DFT results

According to r²SCAN+rVV10, K2LiTe2 (potassium lithium telluride) (space group C2/m) has a Li–Te nearest-neighbor distance of 2.72 Å, a Te–Te nearest-neighbor distance of 2.85 Å, a K–Te nearest-neighbor distance of 3.36 Å and a K–Li nearest-neighbor distance of 3.53 Å.

At the r2SCAN level, CaCuSeF (space group P4/nmm) shows a Ca–F nearest-neighbor distance of 2.34 Å and a Cu–Se nearest-neighbor distance of 2.50 Å.

According to r2SCAN, KSiF5 (space group Imm2) has a Si–F nearest-neighbor distance of 1.61 Å and a K–F nearest-neighbor distance of 2.66 Å.

At the r²SCAN+rVV10 level, C6H16Cl4N4Pt (space group P2_1/c) shows a N–H nearest-neighbor distance of 1.01 Å, a H–C nearest-neighbor distance of 1.09 Å, a N–C nearest-neighbor distance of 1.31 Å, a N–Pt nearest-neighbor distance of 2.03 Å and a Pt–Cl nearest-neighbor distance of 2.33 Å.